Crystal	System	Method	Remark	Result
β-Si3N4(0001) with 6.0 NH2 and 6.0 NH per nm²	etch step (*N)2(*NH)SiBr + HF(g) + H2O(g) → (*N)2SiBrF···*NH2 + H2O(g) (HF adding across the Si-N back bond (to *NH), with H2O as the proton's relay), 1.50 nm² cell	HSE06-D3(BJ)//r²SCAN+rVV10	not checked against measurements; other bonds change too; the product isn't quite the equation's	E_rxn (non-interacting products minus non-interacting reactants) -1.16 eV; reaction energy before product desorption (relative to isolated reactants) -1.70 eV; E_des of the gaseous product 0.54 eV
reaction Mo(Cp)* + O* → Mo(cyclo[CCHCHCHCH])* + OH* on Mo(321)	-	optB88-vdW//rev-vdW-DF2	this method puts whole depositions too far uphill	ΔrE for separately adsorbed species 0.23 eV
SiCl₄* dissociation to SiCl₃* + Cl* on Si-terminated IrSi(011) (cell axes ordered b < a < c)	-	RPBE//rev-vdW-DF2	not checked against measurements	ΔrE for separately adsorbed species -1.31 eV
CH₂CCH₂(a) → CH₂CCH(a) + H(a) on the Cu(111) facet	-	RPBE//rev-vdW-DF2	not checked against measurements	ΔrE for separately adsorbed species 0.25 eV
the reaction CH3CCHCCH2* → CH3CCHCCH* + H* on Al/Co-terminated CoAl(110)	-	optB88-vdW//rev-vdW-DF2	not checked against measurements	ΔrE for separately adsorbed species -0.63 eV
bare W(110)	reaction Hf(NMe2)4 → C8H23HfN4* + H* (by C-H scission; Hf(NMe2)4 = tetrakis(dimethylamido)hafnium) at a full inhibitor layer of (dimethylamino)trimethylsilane (bound by SiMe3(NMe2) → SiC5H14N* + ½ H2; 2.0 per nm²), 1.48 nm² cell	r²SCAN+rVV10	not checked against measurements; the inhibitors move aside, over an unknown barrier	ΔE_rxn (separated reactants → adsorbed products) -0.45 eV
the reaction AlH3F* → AlH3* + F* on Al/Ir-terminated IrAl(110)	-	optB88-vdW//rev-vdW-DF2	this method puts whole depositions too far uphill; a bond is so stretched that an adsorbate may be little more than its pieces	ΔrE for separately adsorbed species 1.17 eV
amorphous SiO2 of ordinary density, built by bond switching	reaction Si-O + HF → Si-F + H-O of one molecule with one Si-O bond, at one 1.62 Å bond picked for a low transition state, with the attacked Si bonded to 4 O, and the leaving O to 2 Si at an angle of 122° to the bond	PBE0-D3(BJ) on r²SCAN+rVV10 geometries	the same calculation in r2SCAN+rVV10 missed its lab check on reaction energies; the glass is a bond-switching model; the attacked bond doesn't fully break	energy of reaction from the separated gas molecule and glass, negative when energetically favored -0.44 eV
reaction Ru(C2H5)Cp(CO)2* → Ru(CH3CH)Cp(CO)2* + H* on Ru(10-11)	-	r²SCAN+rVV10//rev-vdW-DF2	this method puts whole depositions too far uphill	ΔrE for separately adsorbed species -1.43 eV
CH₂NH(a) → CHNH(a) + H(a) on the Ir(111) facet	-	rev-vdW-DF2	not checked against measurements	ΔrE for separately adsorbed species -0.17 eV
TiI₃* → TiI₂* + I* on the Al-terminated Al₃Ti(110) surface	-	r²SCAN+rVV10//rev-vdW-DF2	this method puts whole depositions too far uphill	ΔrE for separately adsorbed species 0.10 eV
amorphous Al2O3 with 7.2 OH per nm²	reaction MoCl5 → MoCl4* + Cl* (with one of the surface's O pulled off it and onto the Mo in the product's settled form, so that the unit has no bond to the surface), 1.11 nm² cell	r²SCAN+rVV10	not checked against measurements; one patch of a glass that a learned potential made; other bonds change too; the slab has a lower form	reaction energy to the adsorbed products relative to the separated reactants (annealed surface) -3.04 eV
cleavage of adsorbed CNH₂ into NH₂* and C* at the CsCl-type RuSi(110) surface terminated by Ru and Si atoms	-	optB88-vdW//rev-vdW-DF2	not checked against measurements	ΔrE for separately adsorbed species 0.30 eV
formation of Al(N(CH₃)₂)* and (Cp)* from Al(N(CH₃)₂)(Cp)* on Al₃Sc(111) with a terminating layer of Al and Sc atoms	-	optB88-vdW//rev-vdW-DF2	this method puts whole depositions too far uphill	ΔrE for separately adsorbed species -0.28 eV
surface reaction RuO(OH)* + H* → RuO* + H₂O* on the Al-terminated RuAl(100) surface	-	r²SCAN+rVV10//rev-vdW-DF2	this method puts whole depositions too far uphill	ΔrE for separately adsorbed species 1.10 eV
surface reaction MoOCl₄* + H* → MoOCl₃* + HCl* on the Si-terminated Mo₃Si(110) surface	-	r²SCAN+rVV10//rev-vdW-DF2	this method puts whole depositions too far uphill	ΔrE for separately adsorbed species 0.46 eV
decomposition of MoN(CO)₃* to Mo(CO)₃* + N* on the Mo/N-terminated (001) surface of β-Mo₂N	-	RPBE//rev-vdW-DF2	this method puts whole depositions too far uphill	ΔrE for separately adsorbed species 0.04 eV
CH₃CNCH₃* → CH₃NCCH₂* + H* on the Sc/Si-terminated ScSi(010) surface (lattice constants c < a < b)	-	r²SCAN+rVV10//rev-vdW-DF2	not checked against measurements; the program warned about an electronic state	ΔrE for separately adsorbed species -0.33 eV
the reaction SiICH2CHCH2* → SiCH2CHCH2* + I* on Co/Si-terminated CoSi(100)	-	RPBE//rev-vdW-DF2	not checked against measurements	ΔrE for separately adsorbed species 0.20 eV
otherwise hydrogen-terminated Si(001)-2×1 surface	reaction SnCl2(g) → SnCl2* (addition to dangling bonds; the Sn atom bridges the two sites) at the two atoms of one dimer (bare Ge and bare Ge), 2.36 nm² cell	RPBE//r²SCAN+rVV10	not checked against measurements	ΔE from reactants at infinite separation to product -0.37 eV
amorphous HfO2 with 6.7 OH per nm²	reaction O-H* + Hf(OtBu)4 → O-Hf(OtBu)3* + tBuOH (Hf(OtBu)4 = tetrakis(tert-butoxo)hafnium) at a full inhibitor layer of butanethiol (bound by BuSH + OH* → C4H9S* + H2O; 3.3 per nm²), 1.19 nm² cell	ωB97M-V//r²SCAN+rVV10	not checked against measurements; a surface atom is drawn up, over an unknown barrier; one patch of a glass that a learned potential made	ΔE_rxn (separated reactants → adsorbed products) -0.24 eV; reaction energy to the fully separated products, referenced to the separated reactants 0.33 eV
CCHCHCCHCHCH₂CO(a) → CCHCHCCHCHCHCO(a) + H(a) on the Rh(211) facet	-	optB88-vdW//rev-vdW-DF2	not checked against measurements	ΔrE for separately adsorbed species 0.00 eV
decomposition of adsorbed SiIN(CH₃)₂ to adsorbed SiN(CH₃)₂ and adsorbed I on silicon-terminated HfSi(210) (indexed with b < c < a)	-	rev-vdW-DF2	not checked against measurements	ΔrE for separately adsorbed species -0.17 eV
Si₂₇C₁₈O₄₅H₅₄ model of porous organosilicate glass (SiCOH) with two methyls for every three silicon atoms	reaction Si-CH3 + H2O → Si-OH + CH4 of one molecule with one Si-CH3 bond, mean over 3 typical bonds	PBE0-D3(BJ) on r²SCAN+rVV10 geometries	the same calculation in r2SCAN+rVV10 missed its lab check on reaction energies; the glass is a bond-switching model	reaction energy (relative to the gas-phase molecule and pristine glass, by-product in the gas phase, negative if exothermic) -1.03 eV
the reaction HI* → H* + I* on Al/Ni-terminated NiAl(110)	-	RPBE//rev-vdW-DF2	not checked against measurements	ΔrE for separately adsorbed species -1.32 eV
H-covered Si(001)-2×1 with rebonded SB steps	reaction SiH2(g) + H* → SiH3* (insertion in a surface bond) at a surface Si atom that is rebonded to a step, 4.73 nm² cell	ωB97M-V//r²SCAN+rVV10	not checked against measurements; a structure isn't fully relaxed	overall reaction energy, from the separated reactants to the product -2.67 eV
SiCl₂N(CH₃)₂_ads → SiClN(CH₃)₂_ads + Cl_ads on silicon-terminated tetragonal MoSi₂(112)	-	rev-vdW-DF2	not checked against measurements	ΔrE for separately adsorbed species -0.08 eV
the reaction TiHCpCl2* → TiCpCl2* + H* on Al-terminated γ-TiAl(110)	-	optB88-vdW//rev-vdW-DF2	this method puts whole depositions too far uphill	ΔrE for separately adsorbed species -0.24 eV
amorphous WO₃ slab with a surface OH density of 4.1 per nm², modeling the native oxide on tungsten	reaction O-H* + Hf(NO3)4 → O-Hf(NO3)3* + HNO3, 1.46 nm² cell	optB88-vdW//r²SCAN+rVV10	not checked against measurements; one patch of a glass that a learned potential made; the path is probably at a poor site	ΔE_rxn (separated reactants → adsorbed products) -1.23 eV; reaction energy to the fully separated products, referenced to the separated reactants -1.02 eV; ΔE_des (gaseous product) 0.21 eV
OH-terminated wz-CoO(0001), 5.7 bridge-bonded OH per nm², a model for cobalt's native oxide	reaction Mo(CO)6 → Mo(CO)5* + CO, 1.40 nm² cell	r²SCAN+rVV10	not checked against measurements	ΔE_rxn (separated reactants → adsorbed products) -0.12 eV; reaction energy to the fully separated products, referenced to the separated reactants 0.17 eV; ΔE_des (gaseous product) 0.29 eV
Cu₂O(100) with 5.6 bridging OH per 100 Å² (model for the native oxide on copper)	reaction Mo(MeCp)(CO)2(NO) → Mo(CO)2(NO)* + MeCp* (Mo(MeCp)(CO)2(NO) = dicarbonyl(methylcyclopentadienyl)(nitrosyl)molybdenum), 1.43 nm² cell	r²SCAN+rVV10	not checked against measurements	reaction energy to the adsorbed products relative to the separated reactants (annealed surface) 0.59 eV
NO(a) → N(a) + O(a) on the Si-terminated (111) face of the C54 polymorph of TiSi₂	-	r²SCAN+rVV10//rev-vdW-DF2	not checked against measurements	ΔrE for separately adsorbed species -3.26 eV